Calculated properties

With HSE06, we obtain for the Ni_La defect in hexagonal La2O3 in P-3m1 (total magnetization (μB): 6 for q = +3, 5 for q = +2) (remark: the same atoms are lower as another defect; the spin is unsure; such energies were too low in their lab check) a vertical emission energy if radiative (electron capture at charge +3) of 3.64 eV.